{"formula": "CsCl-type rhodium aluminide", "case": "biaxial ε∥ = -2%, (110) plane", "xc": "TPSS", "N(E) within ~0.2 eV of EF [states/eV per atom]": 0.294, "⟨vF⟩ [10⁵ m/s]": 5.327, "strain energy per atom [meV atom⁻¹]": 14.22, "mean biaxial stress (tension positive) [GPa]": -8.922}
{"formula": "Cu3AgPd2", "sg": "P4/mmm, #123", "xc": "r2SCAN+D3(BJ)", "N(E) within ~0.2 eV of EF [states/eV per atom]": 0.214, "ΔE (vs. I4/mmm phase) [meV atom⁻¹]": 5.84}
{"formula": "AgCu2In5", "sg": "Cm", "case": "-2.4% biaxial strain in the (001) plane, other dimensions held", "xc": "hybrid DFT (HSE06)", "remark": "doubtful: the k-mesh, or the interpolation on it, may be too coarse", "N(E) within ~0.2 eV of EF [states/eV per atom]": 0.273}
{"formula": "Cd2SnS2Se", "sg": "I4mm, #107", "case": "biaxial ε∥ = +1.5%, (110) plane", "xc": "revTPSS", "N(E) within ~0.2 eV of EF [states/eV per atom]": 0.144}